First-principles data

r2SCAN predicts that silver in No. 225 ((001)[110] shear loading, all other σij = 0) has a lowest phonon frequency on a small supercell's q-grid at shear strain γ = 10.5% (zone-center acoustic modes omitted, negative for an unstable mode) of 1.23 THz.
r2SCAN gives germanium telluride in No. 160 (polar rhombohedral, shear system (0001)[-12-10], other five stress components relaxed) a lowest phonon frequency on a small supercell's q-grid at shear strain γ = 5.2% (zone-center acoustic modes omitted, negative for an unstable mode) of 1.29 THz.
r2SCAN gives tantalum carbide in No. 225 ((001)[110] shear loading, all other σij = 0) a lowest phonon frequency on a small supercell's q-grid at shear strain γ = 14% (zone-center acoustic modes omitted, negative for an unstable mode) of 2.00 THz and a lowest phonon frequency on a small supercell's q-grid at shear strain γ = 17.5% (zone-center acoustic modes omitted, negative for an unstable mode) of 1.30 THz.
r2SCAN predicts that niobium trialuminide in No. 139 (D0₂₂ structure, uniaxial strain normal to (100), lateral dimensions fixed) has a frequency of the softest non-translational phonon mode in a small supercell under 12% tensile strain (negative values denote imaginary modes) of 2.72 THz.
r2SCAN predicts that LiF in Fm-3m (in shear on (001) along [110], other stresses relaxed) has a lowest phonon frequency on a small supercell's q-grid at shear strain γ = 21% (zone-center acoustic modes omitted, negative for an unstable mode) of 3.27 THz.
r2SCAN gives hafnium nitride in No. 225 (under [110] uniaxial tensile stress) (remark: past the first instability in r2SCAN) a frequency of the softest non-translational phonon mode in a small supercell under 20% tensile strain (negative values denote imaginary modes) of -0.31 THz and a frequency of the softest non-translational phonon mode in a small supercell under 22.5% tensile strain (negative values denote imaginary modes) of -1.75 THz.
PBEsol predicts that cobalt in No. 194 (under [2-1-10] uniaxial tensile stress) has a frequency of the softest non-translational phonon mode in a small supercell under 7.5% tensile strain (negative values denote imaginary modes) of 3.25 THz.
r2SCAN predicts that gallium antimonide in No. 216 (relaxed [111] tensile loading at a fixed hydrostatic pressure of 4 GPa, with the pressurized crystal as the stress and strain reference) has a frequency of the softest non-translational phonon mode in a small supercell under 17.5% tensile strain (negative values denote imaginary modes) of 1.57 THz.